Computed values

## GaAl2BP4 (R3m)
SCAN+rVV10 results
formation enthalpy: -0.41 eV/atom

## Pb3MgS2Se2 (R-3m), in the Pb3CdS2Se2 lattice
HISS+SOC results
calculated min. direct gap: 0.756 eV

## MgZn3Se2STe (Cm)
HSE06 results
theoretical density: 4.554 g/cc
average nearest-neighbor distance: 2.458 angstrom
unit-cell edge length a: 8.215 angstrom
lattice parameter b: 8.212 angstrom
c-axis length: 5.816 angstrom
conventional unit cell angle β: 90.49 °

## CrFeCoSi (F-43m)
r2SCAN results
remark: doubtful
cell volume per atom: 11.3 Å3/atom

## HgBe4SSe4 (R3m)
r2SCAN+rVV10 results
cell volume per atom: 18.5 Å3/atom

## In2SnTe4S (P1)
r2SCAN results
remark: doubtful: it relaxed to a cell whose proportions differ from the given one's by over 8%
cell volume per atom: 39.6 Å3/atom

## LaRh2Zn3 (P6/mmm), +1% uniaxial strain along [1-100]
r2SCAN results
near-Fermi-level density of states (DOS, window half-width ≈ 0.2 eV): 0.477 states/eV per atom
strain energy: 0.373 meV/atom
uniaxial tensile stress (negative in compression): 0.747 GPa

## SrBiBO4 (C2/m)
SevenNet-l3i5 (machine-learned potential) results
formation enthalpy: -2.21 eV/atom

## ilmenite-type zinc metagermanate
GW (G0W0@HSE06) results
calculated bandgap energy: 5.26 eV

## Li2HgGeS2Se2 (C2)
HSE06 results
formation enthalpy: -0.80 eV/atom

## ordered VW0.5Mo0.5 (Fm-3m), 6 GPa
LDA results
near-Fermi-level density of states (DOS, window half-width ≈ 0.2 eV): 0.626 states/eV per atom
average band velocity magnitude at EF: 7.020 10⁵ m/s

## InTaO4 (indium tantalate) (C2/m), in the InVO4 lattice
HSE06 results
calculated min. direct gap: 5.545 eV

## CsNa2InCl6 (R3)
PBEsol results
cell volume per atom: 28.4 Å3/atom

## NiSi (nickel monosilicide) (Pmmn)
PBEsol results
lowest zone-center optical phonon frequency (negative if imaginary): 160.3 cm⁻¹
electron-phonon coupling strength λ: 0.142
average distance an electron travels between collisions at 300 K: 20.59 nm

## K6B2SbAsP2 (P1)
HSE06 results
remark: doubtful: it includes the strain energy of another functional's geometry
enthalpy of mixing ΔH_mix from the P1 end members K6B2AsP3 and K6B2Sb3As: -1.134 meV/atom

## Ga2AlSb3 (Pmm2)
r2SCAN results
lowest zone-center optical phonon frequency (negative if imaginary): 45.26 cm⁻¹
mean phonon thermal conductivity κph at a temperature of 300 K: 37.98 W m⁻¹ K⁻¹
mean phonon thermal conductivity κph at 300 K, excluding phonon-isotope scattering: 38.74 W m⁻¹ K⁻¹